Simulation summary

Li2KSb, (010) thin film, thickness ≈ 14 Å, indices referred to the ordered cell, In substituted for the outermost Li; GW (G0W0@PBE); theoretical band gap: 1.6 eV
Mg2La3Ag in P4/mmm, Au substituting for Ag, 1 in 4; WC (remark: doubtful: it includes the strain energy of another functional's geometry); substitution energy: -1.0 eV
Ir3TiCa2 in P6_3/mmc, No. 194, tantalum substituting for titanium, 1 out of 6; DFT (r2SCAN); substitution energy: 0.3 eV
Y8SiBi3Te4 in R-3m, No. 166, neutral yttrium vacancy defect (next to 2 Bi, 1 Si and 3 Te), 32-site supercell; HISS; density of states within about 0.4 eV of the Fermi level: 0.219 states/eV per atom
AlCd2AgO4(100) surface in I-42m, No. 121, 10.1 Å thick; hybrid DFT (HSE06); surface energy: 1.2 J/m²
Sr3Ta2O8 in R-3m, neutral Sr vacancy (4-fold site), 52-atom cell, from the pure elements; r²SCAN+rVV10 (remark: doubtful: the cell's symmetry or starting geometry may have kept it from a lower structure); formation energy: 10.2 eV
SnPd2U2(100) surface in P4/mbm, No. 127, 7.4 Å thick; DFT (r2SCAN); work function: 3.2 eV
ordered CrAl0.5In0.5Se3 in Cm, No. 8; HSE12s; net magnetic moment: 0.6 μB per atom
Be2Zn4SSe5 in P3m1; hybrid DFT (HSE06); lattice constant a: 3.869 Å; lattice constant c: 19.03 Å
Co8Zr3Sc in R3m, No. 160; HSEsol; density of states within about 0.4 eV of the Fermi level: 0.757 states/eV per atom
Mn5Si3-type Zr5Si3 in P63/mcm, Au substituting for Zr (8-fold site), 1 in 20; optB86b-vdW; density of states within about 0.4 eV of the Fermi level: 0.592 states/eV per atom
NbZr4C5 in I4/mmm, No. 139; hybrid DFT (HSE06); density of states within about 0.4 eV of the Fermi level: 0.167 states/eV per atom; shear modulus (Hill average): 200.1 GPa; Young's modulus (Hill average): 475.6 GPa; elastic constant C11: 513.4 GPa; elastic constant C12: 135.9 GPa; elastic constant C13: 110.5 GPa
Ga4RhRu2Sc in R-3m, No. 166, tin substituting for gallium (next to 6 Ga, 1 Rh, 4 Ru and 3 Sc), 1 out of 16; r²SCAN+rVV10; density of states within about 0.4 eV of the Fermi level: 0.324 states/eV per atom
ordered Al0.375In0.625P0.25Sb0.75 in Pm, No. 6; DFT (r2SCAN); density: 4.926 g/cm³; mean distance to the nearest neighbour: 2.636 Å; lattice constant a: 7.654 Å; lattice constant b: 4.410 Å; lattice constant c: 14.68 Å; β of the conventional cell: 99.93 °
InY2N(001) surface in Cmcm, No. 63, 9.6 Å thick; TM; density of states within about 0.2 eV of the Fermi level: 0.581 states/eV per atom
Al2Zn3Cu4(10-10) surface in P-3m1, No. 164, 3.6 Å thick; r²SCAN+rVV10; work function: 4.1 eV
Al2GaFe5 in I4/mmm, No. 139, neutral iron vacancy defect (next to 8 Fe), 32-site supercell; DFT-PBEsol; mean outward shift of the defect site's first shell of neighbours: -0.183 Å; largest shift of a host atom: 0.184 Å
ordered Ag3In0.5Al0.5 in P4/mmm, No. 123, platinum substituting for silver (next to 8 Ag, 2 Al and 2 In), 1 out of 24; r²SCAN+SOC (remark: doubtful: it includes the strain energy of another functional's geometry); substitution energy: -0.8 eV
Co6BSi2 in P-62m, No. 189, neutral cobalt on the silicon site, 27-site supercell; DFT (r2SCAN); density of states within about 0.4 eV of the Fermi level: 0.746 states/eV per atom; spin polarisation near the Fermi level: -61.04 %; net spin moment of the cell: 24.4 μB; largest spin moment on one atom: 1.833 μB
ordered Mg0.4Cd0.2Zn0.4O in R-3m, No. 166, neutral hydrogen interstitial, 40-atom cell, μi = μi(pure element); PET-OMat-S+D3(BJ) (machine-learned potential); formation energy: 1.6 eV
Yb2OS2(010) surface in P2_1/c, No. 14, 13.4 Å thick; r²SCAN+D4 (remark: doubtful: it includes the strain energy of another functional's geometry); surface energy: 1.4 J/m²
In2BaSb in P4mm, No. 99, tin substituting for indium, 1 out of 16; DFT (r2SCAN); substitution energy: 0.4 eV
In2AuPd8(001) surface in C2/m, No. 12, 12.1 Å thick; SG4; work function: 4.3 eV
Co3Hf2Ge, (10-10) thin film, thickness ≈ 9 Å, indices referred to the ordered cell, Cu substituted for the outermost Co; HISS; theoretical band gap: 0.0 eV
Zn2SrK2S4 in C2/m, No. 12, selenium substituting for sulfur (3-fold site), 1 out of 24; DFT (r2SCAN); substitution energy: 0.2 eV
CoMn in Pmma, No. 51; DFT-PBEsol; volume: 10 Å³ per atom
Ag8P in I4/mmm, No. 139; DFT-PBEsol; density of states within about 0.4 eV of the Fermi level: 0.297 states/eV per atom
FePdNi3 in P-1; DFT (r2SCAN); density of states within about 0.2 eV of the Fermi level: 0.711 states/eV per atom; spin polarisation near the Fermi level: -59.21 %; largest spin moment on one atom: 3.215 μB
ordered W0.25Mo0.75S0.25Te1.75 in P1, No. 1; hybrid DFT (HSE06); theoretical widest gap near the Fermi level: 1.080 eV; theoretical gap between filled and empty levels: 1.080 eV
V2CS in R-3m, No. 166, neutral carbon vacancy defect, 28-site supercell; hybrid DFT (HSE06); density of states within about 0.4 eV of the Fermi level: 0.354 states/eV per atom
Al8Fe4Lu in I4/mmm, No. 139, neutral aluminum vacancy defect (12-fold site), 26-atom cell, μi = μi(pure element); DFT (r2SCAN) (remark: doubtful: it includes the strain energy of another functional's geometry); formation energy: 2.6 eV
AlNiPdTi in F-43m, No. 216; EAM (force field); volume: 15 Å³ per atom